DFT results

| Compound | System | Method | Remark | Initial-state O 1s binding energy relative to the average for oxygen in the defect-free film [eV] | O 1s binding energy shift in the initial-state approximation, relative to the same atom without the defect [eV] |
|---|---|---|---|---|---|
| amorphous gallium zinc oxide with an atomic Ga:Zn ratio of 1:5 | O atom (bonded to 4 Zn; 3.96 Å from the defect) at an O vacancy (charge 0; the missing O was bonded to 1 Ga and 3 Zn; nearest metals Ga at 1.5 Å, Zn at 1.6 Å, Zn at 2.7 Å, Zn at 2.8 Å and Zn at 3.1 Å) | DFT (r2SCAN) | not checked against measurements; a learned potential made the glass; with the core hole its sign may differ | 0.04 | -0.07 |
| non-crystalline In–Ga–Zn oxide with [In]:[Ga]:[Zn] = 1:2:1 | O atom (bonded to 2 Ga and 1 Zn; to 1 In, 2 Ga and 1 Zn without the defect; 2.82 Å from the defect) at an O vacancy holding one H (charge +1; as H on metal; the missing O was bonded to 1 In and 2 Ga; nearest metals Ga at 1.8 Å, Ga at 2.2 Å, In at 3.3 Å, In at 3.4 Å and Ga at 3.5 Å) | DFT (r2SCAN) | not checked against measurements; a learned potential made the glass; without the cell's charged background, about 0.2 eV higher per unit of positive charge; with the core hole its sign may differ | 0.10 | -0.04 |